{"formula": "amorphous InGa3Zn2O8 capped with amorphous Al2O3", "case": "Zn atom (bonded to 1 H at 1.68 Å and 3 O at 1.92 to 2.06 Å; bonded to the added H; 0.3 Å into the amorphous InGa3Zn2O8 from the interface) at an O vacancy with added 2 H (charge +2; 0.9 Å into the amorphous InGa3Zn2O8 from the interface) in a stack", "xc": "DFT-HSE06", "remark": "one small model of the interface; includes a wider rearrangement of the stack", "zinc partial atomic charge (IAO scheme, ground state) [e]": 1.53}
{"formula": "Ge", "sg": "Fd-3m", "case": "in shear on (111) along [1-10], other stresses relaxed", "xc": "DFT-r2SCAN", "remark": "this method missed its lab check", "ideal shear strength τ_max (first peak of true stress vs. strain) [GPa]": 7.19, "theoretical shear strength normalised by the shear modulus": 0.155}